In experiments on SiC (hexagonal, P63mc), the mean surface energy is 3 J/m². With DFT-r2SCAN, we obtain for the silicon carbide(0 3 1) surface [Pbam] a surface energy of 2.8 J/m². Calculations on SrBi2 [P4/mmm] (treated as non-magnetic) with r²SCAN+rVV10 yield a calculated band gap of 0.0 eV.